Computed values

Cd3Hg2S4Se (space group Imm2, No. 44); PET-MAD-S 1.6 (machine-learned potential) (remark: without LO-TO splitting); highest-frequency Γ mode without LO–TO splitting 244 1/cm
CuMoO4 (space group P2/c, No. 13); SevenNet-l3i5 (machine-learned potential) (remark: without LO-TO splitting); highest-frequency Γ mode without LO–TO splitting 747 1/cm
NaZr3O6 (space group Cm, No. 8); SevenNet-l3i5 (machine-learned potential) (remark: without LO-TO splitting); highest-frequency Γ mode without LO–TO splitting 514 1/cm
ZnSnS2 (space group Pmmm, No. 47); PET-OMat-S (machine-learned potential) (remark: without LO-TO splitting); highest-frequency Γ mode without LO–TO splitting 272 1/cm
Pd2NiSi2 (space group P3m1); PET-OMat-S (machine-learned potential) (remark: without LO-TO splitting); highest-frequency Γ mode without LO–TO splitting 355 1/cm
Co7Sn (space group Fm-3m, No. 225); PET-OMat-S (machine-learned potential) (remark: without LO-TO splitting); highest-frequency Γ mode without LO–TO splitting 297 1/cm
TaSnSe2 (space group P63/mmc, No. 194); SevenNet-l3i5 (machine-learned potential) (remark: without LO-TO splitting); highest-frequency Γ mode without LO–TO splitting 270 1/cm
Mg4BiSe2Cl (space group I4/mmm); MACE-MPA-0 (machine-learned potential) (remark: without LO-TO splitting); highest-frequency Γ mode without LO–TO splitting 257 1/cm
NbRuFeIn (space group F-43m); DFT-HSE06 (remark: without LO-TO splitting); highest-frequency Γ mode without LO–TO splitting 252 1/cm
IrRuZnGa (space group F-43m, No. 216); PET-OMat-S (machine-learned potential) (remark: without LO-TO splitting); highest-frequency Γ mode without LO–TO splitting 218 1/cm
KNa2PO4 (space group I-42m); MACE-MPA-0 (machine-learned potential) (remark: without LO-TO splitting); highest-frequency Γ mode without LO–TO splitting 940 1/cm
Pd2AuIn4 (space group C2/m, No. 12); DFT-r2SCAN (remark: without LO-TO splitting); highest-frequency Γ mode without LO–TO splitting 164 1/cm